Within r2SCAN, La in Cu is found to have a change in stacking fault energy per unit solute concentration of -7.967 mJ/m² per at.%, a stacking fault energy (SFE) of the pure host of 51.074 mJ/m² and a volume change per solute atom of 22.437 Å³.